First-principles data

MACE-MPA-0 (machine-learned potential) predicts that a neutral Si vacancy in Cu4AuSi (C2/m) (24-atom cell, μi = μi(pure element)) has a formation energy of 0.60 eV. hybrid DFT (HSE06) predicts that Ga3Sr2 (100) (Fdd2) (7.8 Å thick film) (remark: doubtful: it includes the strain energy of another functional's geometry) has a surface energy per unit area of 0.67 J/m². r2SCAN0 predicts that a Li-for-Zn substitution (site 1 of 3) in ZnMgSSe (Cm) (1-in-9 replacement) has a theoretical largest Eg near the Fermi energy of 3.191 eV and a maximum local spin moment of 0.124 μB. WC predicts that Te substituting for I (site 2 of 2) in Cs4AgI3 (Cmmm) (1 in 12) has a net spin magnetisation per cell of 1 μB and a maximum local spin moment of 0.518 μB. MEAM (force field) predicts that Cu5Pt4 (001) (I4/mmm) (7.6 Å thick film) has a surface energy per unit area of 1.87 J/m². hybrid DFT (HSE06) gives Ti2As (001) (Pnma) (4.1 Å thick film) (remark: doubtful: it includes the strain energy of another functional's geometry) a surface energy per unit area of 1.98 J/m². hybrid DFT (HSE06) predicts that a neutral Fe-on-Ge antisite (site 2 of 3) in Fe6MgGe6 (P6/mmm) (39-atom cell, μi = μi(pure element)) (remark: doubtful: it includes the strain energy of another functional's geometry) has a formation energy of 0.03 eV. DFT (LDA) predicts that a Co-for-Cu substitution in Al6CuAg (Fm-3m) (1-in-4 replacement) (remark: doubtful: it includes the strain energy of another functional's geometry) has a substitution energy E_sub of -0.49 eV. DFT (r2SCAN) predicts that Cu8P (100) (I4/mmm) (15.1 Å thick film) has a density of states within about 0.2 eV of the Fermi energy of 0.335 states/eV per atom. DFT-PBEsol predicts that an Y-for-Zr substitution (site 1 of 2) in Co3ZrB2 (R-3m) (1-in-6 replacement) has a density of states within about 0.4 eV of the Fermi energy of 0.594 states/eV per atom. GFN1-xTB (tight binding) predicts that NbTi3S8 (P-3m1) (remark: doubtful: it relaxed to a cell whose proportions differ from the given one's by over 8%) has a density of states within about 0.4 eV of the Fermi energy of 1.277 states/eV per atom, a Voigt–Reuss–Hill shear modulus of 13.19 GPa, an isotropic Young's modulus in the Voigt–Reuss–Hill (VRH) scheme of 35.98 GPa, a stiffness matrix element C11 of 97.04 GPa, a stiffness matrix element C12 of 19.95 GPa and a stiffness matrix element C13 of 20.14 GPa. HISS predicts that CoRh (11-20) (P-3m1) (7.8 Å thick film) (remark: doubtful) has a work function φ of 4.29 eV. MS0 predicts that a neutral Al-on-Fe antisite (site 2 of 2) in Al4Fe8U (C2/m) (26-atom cell, μi = μi(pure element)) (remark: doubtful: it includes the strain energy of another functional's geometry) has a formation energy of -1.64 eV. r2SCAN+D3(BJ) predicts that Ga2In2Se3Te (Pm) has an atomic volume of 28.5 Å³ per atom. DFT (r2SCAN) gives the (010) surface of TaWMo3 (Cm) (4.5 Å film) a density of states within about 0.2 eV of the Fermi energy of 1.118 states/eV per atom. AM05 gives Ga2In6PNAs6 (P1) (remark: doubtful: it includes the strain energy of another functional's geometry) an excess enthalpy over a mechanical mixture of Cm In3GaNAs3 and Cm In3GaPAs3 of 6.878 meV per atom.